Crystal & Case & Theory & Remark & Result \\
\hline
α-Al$_2$O$_3$ with a hydroxylated (1-102) facet carrying terminal OH at 4.1 nm⁻² and bridged OH at 4.1 nm⁻² & surface Al atom (bonded to 5 O, and to Cl of the adsorbate; 1.6 Å below the adsorbate-free surface's top heavy atom) beside reacted HCl (split into Cl (on Al) and H (on O)), adsorbate coverage of 0.82 per nm² & PBEsol ΔSCF on r²SCAN+rVV10 geometries & its lab check passed, but had no case like this; other products may be lower & Al 2p3/2 chemical shift referenced to the substrate's own Al 2p3/2 line 0.42 eV \\
clean AlN(10-10) & surface Al atom (bonded to 3 N, and to Cl of the adsorbate; 0.1 Å below the adsorbate-free surface's top heavy atom) beside intact adsorbed Cl2, adsorbate coverage of 1.08 per nm² & r²SCAN ΔSCF on r²SCAN+rVV10 geometries & its lab check passed, but had no case like this; at best metastable, as a reacted form is lower & Al 2p3/2 chemical shift referenced to the substrate's own Al 2p3/2 line 0.83 eV; Al 2p3/2 initial-state shift vs. the substrate line 0.77 eV; final-state relaxation term in BE(Al 2p3/2) − BE(substrate Al 2p3/2) 0.06 eV \\
hydroxylated hexagonal La$_2$O$_3$(0001) (10.0 OH/nm²) & Al atom (in C4H10AlO; bonded to O and C, and to 2 O of the surface) of the adsorbed product of the step O-H* + AlMe2(OiPr) → O-AlMe(OiPr)* + CH4, adsorbate coverage of 0.83 per nm² & PBEsol ΔSCF on r²SCAN+rVV10 geometries & not checked against measurements; one of several forms of this termination; the surface is metastable, as it has a lower form; the product may have lower forms; a little less sure, as it converged slowly & Al 2p3/2 BE shift from Al coordinated to O and 2 C in dimethylaluminum isopropoxide (DMAI) vapor -2.70 eV \\